Calculated properties

Compound  Case  Functional  Remark  Result
low-density amorphous structure of InGaZnO4 at 4.75 grams per cubic centimetre  O atom (bonded to 2 In and 1 Ga at 1.84 to 2.10 Å), defect-free, quenched sample 3  DFT-r2SCAN  such values missed their lab check; a learned potential made the glass  ¹⁷O C_Q 4.56 MHz; quadrupole asymmetry parameter η 0.49
gallium zinc oxide (amorphous, 2 Ga per 1 Zn)  O atom (bonded to 2 Ga and 2 Zn; to 1 Ga and 2 Zn without the defect; 3.93 Å from the defect) at interstitial H (charge -1; as H on metal; nearest metals Zn at 1.7 Å, Zn at 1.8 Å, Zn at 1.9 Å, Ga at 3.1 Å and Ga at 3.5 Å)  HSE06 on r2SCAN geometries  such values missed their lab check; a learned potential made the glass; usually not the lowest form at this charge; includes a lasting rearrangement of the glass  ¹⁷O C_Q 2.97 MHz
amorphous oxide with a metal composition of In:Ga:Zn = 3:2:1  O atom (bonded to 2 In and 1 Ga at 1.85 to 2.25 Å), defect-free, quenched sample 1  LAK on r2SCAN geometries  such values missed their lab check; a learned potential made the glass  ¹⁷O C_Q 4.79 MHz
amorphous In-Ga-Zn oxide (In:Ga:Zn = 4:1:1)  O atom (bonded to 4 In at 2.09 to 2.36 Å), defect-free, quenched sample 3  LAK on r2SCAN geometries  such values missed their lab check; a learned potential made the glass  ¹⁷O C_Q 2.28 MHz
amorphous In-Ga-Zn oxide (In:Ga:Zn = 2:1:2)  O atom (bonded to 2 In and 1 Zn; 2.94 Å from the defect) at interstitial H (charge -1; as H on metal; nearest metals Zn at 1.7 Å, In at 1.8 Å, In at 2.4 Å, In at 3.1 Å and Zn at 3.6 Å)  HSE06 on r2SCAN geometries  such values missed their lab check; a learned potential made the glass; usually not the lowest form at this charge  ¹⁷O C_Q 5.69 MHz
indium zinc oxide (amorphous, 1 In per 3 Zn)  O atom (bonded to 1 In and 3 Zn; 3.58 Å from the defect) at interstitial H (charge +1; as a hydroxyl; nearest metals Zn at 2.5 Å, Zn at 2.5 Å, Zn at 2.6 Å, Zn at 2.6 Å and Zn at 2.6 Å)  DFT-r2SCAN  such values missed their lab check; a learned potential made the glass; includes a lasting rearrangement of the glass  ¹⁷O C_Q 2.54 MHz; quadrupole asymmetry parameter η 0.72
amorphous oxide with a metal composition of In:Ga:Zn = 1:3:6  O atom (bonded to 1 Ga and 3 Zn; 3.85 Å from the defect) at interstitial H (charge -1; as H on metal; nearest metals Zn at 1.6 Å, Zn at 1.7 Å, Ga at 2.3 Å, Zn at 2.8 Å and In at 3.1 Å)  HSE06 on r2SCAN geometries  such values missed their lab check; a learned potential made the glass; usually not the lowest form at this charge  ¹⁷O C_Q 2.81 MHz
indium zinc oxide (amorphous, 1 In per 2 Zn)  O atom (bonded to 1 In and 3 Zn at 1.92 to 2.09 Å), defect-free, quenched sample 1  r2SCAN with semicore states  such values missed their lab check; a learned potential made the glass  ¹⁷O C_Q 1.30 MHz
amorphous oxide with a metal composition of In:Ga:Zn = 3:1:2  O atom (bonded to 3 In; to 4 In without the defect; 3.98 Å from the defect) at an O vacancy holding two H (charge 0; as two H on metals; the missing O was bonded to 1 In, 1 Ga and 2 Zn; nearest metals Zn at 1.9 Å, Ga at 1.9 Å, Zn at 2.2 Å, In at 2.8 Å and Ga at 3.4 Å)  DFT-r2SCAN  such values missed their lab check; a learned potential made the glass; the sign means little, as η is near 1  ¹⁷O C_Q -2.92 MHz; quadrupole asymmetry parameter η 0.96
gallium zinc oxide (amorphous, 1 Ga per 2 Zn)  O atom (bonded to 2 Ga and 1 Zn; 3.39 Å from the defect) at an O vacancy (charge 0; the missing O was bonded to 4 Zn; nearest metals Zn at 1.5 Å, Zn at 1.5 Å, Zn at 1.8 Å, Ga at 2.9 Å and Zn at 3.0 Å)  LAK on r2SCAN geometries  such values missed their lab check; a learned potential made the glass  ¹⁷O C_Q 4.96 MHz
amorphous In-Zn oxide (In:Zn = 1:5)  O atom (bonded to 1 In and 3 Zn at 1.93 to 2.14 Å), defect-free, quenched sample 2  HSE06 on r2SCAN geometries  such values missed their lab check; a learned potential made the glass  ¹⁷O C_Q 1.73 MHz
amorphous Ga2O3  O atom (bonded to 3 Ga; 3.87 Å from the defect) at interstitial H (charge -1; as H on metal; nearest metals Ga at 1.6 Å, Ga at 2.8 Å, Ga at 2.9 Å, Ga at 3.0 Å and Ga at 3.2 Å)  HSE06 on r2SCAN geometries  such values missed their lab check; a learned potential made the glass; usually not the lowest form at this charge  ¹⁷O C_Q 5.58 MHz
amorphous oxide with a metal composition of In:Ga:Zn = 2:1:1  O atom (bonded to 2 Ga and 1 Zn; 3.96 Å from the defect) at an O vacancy (charge +2; the missing O was bonded to 4 In; nearest metals In at 2.1 Å, In at 2.2 Å, In at 2.6 Å, In at 2.9 Å and In at 3.5 Å)  HSE06 on r2SCAN geometries  such values missed their lab check; a learned potential made the glass  ¹⁷O C_Q 3.94 MHz
amorphous In2O3  O atom (bonded to 4 In at 2.18 to 2.33 Å) (the lower in coupling of 2 such), defect-free, quenched sample 1  LAK on r2SCAN geometries  such values missed their lab check; a learned potential made the glass; the sign means little, as η is near 1  ¹⁷O C_Q -2.41 MHz
amorphous In-Ga-Zn oxide (In:Ga:Zn = 1:1:2)  O atom (bonded to 2 Ga and 1 Zn; 3.73 Å from the defect) at interstitial H (charge +1; as a hydroxyl; nearest metals Zn at 2.6 Å, In at 2.6 Å, In at 2.8 Å, Zn at 2.8 Å and Ga at 3.0 Å)  LAK on r2SCAN geometries  such values missed their lab check; a learned potential made the glass  ¹⁷O C_Q 4.60 MHz
gallium zinc oxide (amorphous, 1 Ga per 5 Zn)  O atom (bonded to 1 Ga and 3 Zn at 1.85 to 2.09 Å), defect-free, quenched sample 1  HSE06 on r2SCAN geometries  such values missed their lab check; a learned potential made the glass  ¹⁷O C_Q 1.61 MHz
amorphous oxide with a metal composition of In:Ga:Zn = 4:2:3  O atom (bonded to 2 In and 2 Zn at 1.92 to 2.20 Å), defect-free, quenched sample 1  HSE06 on r2SCAN geometries  such values missed their lab check; a learned potential made the glass  ¹⁷O C_Q 2.95 MHz
amorphous oxide with a metal composition of In:Ga:Zn = 5:1:3  O atom (bonded to 3 In and 1 Zn; 2.65 Å from the defect) at an O vacancy holding two H (charge 0; as two H on metals; the missing O was bonded to 3 In and 1 Ga; nearest metals Ga at 1.9 Å, In at 2.3 Å, In at 2.3 Å, In at 2.4 Å and In at 3.5 Å)  LAK on r2SCAN geometries  such values missed their lab check; a learned potential made the glass; the sign means little, as η is near 1  ¹⁷O C_Q 2.25 MHz
amorphous In-Ga-Zn oxide (In:Ga:Zn = 1:3:2)  O atom (bonded to 1 In, 1 Ga and 1 Zn at 1.83 to 2.04 Å), defect-free, quenched sample 5  LAK on r2SCAN geometries  such values missed their lab check; a learned potential made the glass  ¹⁷O C_Q -4.25 MHz
amorphous oxide with a metal composition of In:Ga:Zn = 10:1:1  O atom (bonded to 3 In and 1 Zn at 2.00 to 2.41 Å), defect-free, quenched sample 3  LAK on r2SCAN geometries  such values missed their lab check; a learned potential made the glass; the sign means little, as η is near 1  ¹⁷O C_Q -1.26 MHz
amorphous oxide with a metal composition of In:Ga:Zn = 2:1:3  O atom (bonded to 1 In and 3 Zn; 3.28 Å from the defect) at interstitial H (charge +1; as a hydroxyl; nearest metals Zn at 2.3 Å, In at 2.3 Å, Zn at 2.4 Å, Ga at 2.7 Å and Zn at 3.0 Å)  LAK on r2SCAN geometries  such values missed their lab check; a learned potential made the glass  ¹⁷O C_Q -2.55 MHz
indium zinc oxide (amorphous, 2 In per 1 Zn)  O atom (bonded to 4 In; 3.84 Å from the defect) at an O vacancy (charge 0; the missing O was bonded to 2 In and 2 Zn; nearest metals In at 1.7 Å, Zn at 2.2 Å, In at 2.4 Å, Zn at 2.6 Å and Zn at 3.3 Å)  HSE06 on r2SCAN geometries  such values missed their lab check; a learned potential made the glass  ¹⁷O C_Q -1.23 MHz
amorphous In-Ga-Zn oxide (In:Ga:Zn = 5:1:6)  O atom (bonded to 1 In and 3 Zn; 3.68 Å from the defect) at an O vacancy (charge +2; the missing O was bonded to 3 In; nearest metals In at 2.3 Å, In at 2.5 Å, In at 3.0 Å, In at 3.2 Å and In at 3.3 Å)  LAK on r2SCAN geometries  such values missed their lab check; a learned potential made the glass; includes a lasting rearrangement of the glass  ¹⁷O C_Q -1.39 MHz
indium zinc oxide (amorphous, 1 In per 1 Zn)  O atom (bonded to 3 In and 1 Zn at 2.04 to 2.15 Å), defect-free, quenched sample 1  DFT-r2SCAN  such values missed their lab check; a learned potential made the glass  ¹⁷O C_Q 1.02 MHz; quadrupole asymmetry parameter η 0.79